Computed values

With r²SCAN+rVV10, we obtain for a (010)-oriented Ni1 Sn6 Tm2 surface (Cmmm) (no spin) a γ_surf of 1.08 J/m^2.

Calculations on a (310)-oriented Fe13 Ga3 surface (Pm-3m) with r²SCAN yield a γ_surf of 2.21 J/m^2.

With r²SCAN, we obtain for a (101)-oriented F6 K1 Rb2 Sc1 surface (I4/m) (remark: perhaps lowered by a distortion) a γ_surf of 0.37 J/m^2.

Calculations on a (0001)-oriented Co1 Fe1 surface (R-3m) with r²SCAN yield a γ_surf of 2.45 J/m^2.

With r²SCAN, we obtain for a (01-15)-oriented C1 N3 Zr4 surface (R-3m) a γ_surf of 1.95 J/m^2.

With r²SCAN, we obtain for the (11-22) surface of Y10NiAl3 (P63/mmc) a γ_surf of 1.19 J/m^2.

With r²SCAN, we obtain for a (100)-oriented Co8 Zn1 surface (I4/mmm) a γ_surf of 2.44 J/m^2.

Calculations on a (101)-oriented Ga2 Hf1 Ta3 surface (Fmm2) with r²SCAN yield a γ_surf of 2.42 J/m^2.

Calculations on a (101)-oriented Cu1 Ge1 Si3 Zr2 surface (Cmcm) with r²SCAN yield a γ_surf of 1.80 J/m^2.

With r²SCAN, we obtain for a (100)-oriented Mg1 N2 Zr1 surface (I4_1/amd) a γ_surf of 1.31 J/m^2.

Calculations on a (501)-oriented Co4 Si7 Zr4 surface (I4/mmm) (no spin) with r²SCAN yield a γ_surf of 2.26 J/m^2.

Calculations on a (101)-oriented Ca1 Ir3 Si2 surface (Imma) with r²SCAN yield a γ_surf of 1.76 J/m^2.

With GGA-PBEsol, we obtain for a (11-1)-oriented C2 Nb2 Zr1 surface (C2/c) a γ_surf of 2.39 J/m^2.

Calculations on a (001)-oriented In2 Se1 Sn1 surface (I-42d) with r²SCAN+rVV10 yield a γ_surf of 0.59 J/m^2.

With r²SCAN+rVV10, we obtain for a (010)-oriented Si1 Ta3 Te6 surface (Pnma) a γ_surf of 0.19 J/m^2.

Calculations on a (311)-oriented Co6 Fe1 surface (C2/m) with r²SCAN yield a γ_surf of 2.50 J/m^2.

With r²SCAN, we obtain for a (100)-oriented Cu3 Mn1 surface (Pm-3m) a γ_surf of 1.57 J/m^2.

Calculations on a (102)-oriented Mn1 Tl3 surface (P4_2/mnm) with r²SCAN yield a γ_surf of 0.52 J/m^2.

Calculations on a (101)-oriented B2 C2 Ca1 surface (I4/mcm) with r²SCAN yield a γ_surf of 1.49 J/m^2.

With r²SCAN, we obtain for a (114)-oriented Al5 Ni2 Zr1 surface (I4/mmm) (no spin) a γ_surf of 1.76 J/m^2.

With r²SCAN, we obtain for a (110)-oriented Mn1 Pb1 Rh2 surface (Fm-3m) a γ_surf of 1.25 J/m^2.

Calculations on a (001)-oriented Ag1 Ga1 Hg2 Te4 surface (I-42m) with r²SCAN+rVV10 yield a γ_surf of 0.25 J/m^2.

With r²SCAN, we obtain for a (401)-oriented monoclinic Y2O3 surface a γ_surf of 1.07 J/m^2. When Y2O3 (monoclinic, C2/m) is measured, the mean surface energy is 2.78 J/m² (surface enthalpy).

With r²SCAN, we obtain for the (111) surface of PbAlO(BO3) (Pnma) (remark: perhaps lowered by a distortion) a γ_surf of 1.02 J/m^2.

With r²SCAN, we obtain for a (112)-oriented B1 Fe5 Si2 surface (I4/mcm) a γ_surf of 1.99 J/m^2.

With r²SCAN, we obtain for a (130)-oriented Ge6 Mg5 Pr4 surface (Cmc2_1) a γ_surf of 0.97 J/m^2.

Calculations on a (011)-oriented C6 F8 surface (P2_1/c) with r²SCAN+D4 yield a γ_surf of 0.10 J/m^2.

With r²SCAN, we obtain for a (100)-oriented Ag1 Y3 surface (Pnma) a γ_surf of 1.09 J/m^2.

Calculations on the (-112) surface of Ge4SeS3 (P-1) with r²SCAN yield a γ_surf of 0.21 J/m^2.

Calculations on the (010) surface of CsHS2O7 (P-1) with r²SCAN+rVV10 yield a γ_surf of 0.20 J/m^2.

With r²SCAN, we obtain for a (131)-oriented Al5 Si1 surface (Cmmm) a γ_surf of 0.83 J/m^2.

With r²SCAN, we obtain for a (301)-oriented Co1 La3 Si2 surface (Pnma) a γ_surf of 0.91 J/m^2.